Computed values

MACE-MPA-0 (machine-learned potential) predicts that a neutral calcium-on-silver antisite (9-fold site) in Ca$_5$Ag$_3$ (Fmmm) (32-atom host supercell, Ag-rich regime) has a defect formation energy of 2.36 eV.
r²SCAN+SOC predicts that a neutral Te vacancy (site 1 of 5) in Pb5Sn3Te8 (Cmmm) (32-atom cell, from the pure elements) (remark: doubtful: it includes the strain energy of another functional's geometry) has a defect formation energy of 1.79 eV.
r²SCAN+SOC gives a neutral vacancy on the tin sublattice in BaSrZn$_2$Sn$_2$ (P$\bar{3}$m1) (vs. pure elements, 24 atoms/cell) a defect formation energy of 2.53 eV.
DFT-PBEsol predicts that a neutral vacancy on the silicon sublattice (site 2 of 2) in V$_{12}$NiSi$_3$ (Pmmm) (vs. pure elements, 32 atoms/cell) has a defect formation energy of 4.83 eV.
AM05 predicts that a neutral vacancy on the phosphorus sublattice in CsCaP (P4/nmm) (vs. pure elements, 48 atoms/cell) (remark: doubtful: it includes the strain energy of another functional's geometry) has a defect formation energy of 4.38 eV.
DFT-PBEsol predicts that a neutral vacancy on the calcium sublattice in CaLaAsSe (R3m) (vs. pure elements, 28 atoms/cell) has a defect formation energy of 5.48 eV.
AM05 gives a neutral nickel-on-cobalt antisite in NbCo$_4$Ni (F$\bar{4}$3m) (vs. pure elements, 24 atoms/cell) (remark: doubtful: it includes the strain energy of another functional's geometry) a defect formation energy of -0.12 eV.
DFT-r2SCAN gives a neutral vanadium-on-tungsten antisite (8-fold site) in V$_4$W$_3$ (I4/mmm) (35-atom host supercell, V-rich regime) a defect formation energy of 0.02 eV.
DFT-PBEsol predicts that a neutral aluminum-on-arsenic antisite (site 1 of 5) in Ga$_5$Al$_2$As$_5$Sb$_2$ (P1) (vs. pure elements, 28 atoms/cell) has a defect formation energy of 2.05 eV.
DFT-r2SCAN gives a neutral Al-on-Ga antisite (site 4 of 5) in Ga5Al2P4Sb3 (Cm) (42-atom cell, from the pure elements) a defect formation energy of -0.10 eV.
DFT-r2SCAN predicts that a neutral C interstitial in Fe7B3 (P63mc) (40-atom cell, Fe-rich) has a defect formation energy of 1.36 eV.
vdW-DF2 predicts that a neutral vacancy on the carbon sublattice in YPt$_2$B$_2$C (I4/mmm) (vs. pure elements, 30 atoms/cell) has a defect formation energy of 1.81 eV.
DFT (LDA) predicts that a neutral vacancy on the sulfur sublattice (site 2 of 6) in Sn$_5$S$_6$Se$_4$ (P3m1) (vs. pure elements, 45 atoms/cell) (remark: doubtful: it includes the strain energy of another functional's geometry) has a defect formation energy of 1.58 eV.
OFR2 gives a neutral vacancy on the copper sublattice (12-fold site) in Cu$_5$AlP (P4/mmm) (vs. pure elements, 28 atoms/cell) (remark: doubtful: it includes the strain energy of another functional's geometry) a defect formation energy of 0.72 eV.
DFT-HSE06 gives neutral xenon at an interstitial site in Ca$_2$IrAgC (P4/mmm) (vs. pure elements, 30 atoms/cell) (remark: doubtful: it includes the strain energy of another functional's geometry) a defect formation energy of 5.05 eV.
DFT-PBEsol gives a neutral Si vacancy (next to 4 Ge) in Si4CGe3 (P-4m2) (64-atom cell, from the pure elements) a defect formation energy of 0.96 eV.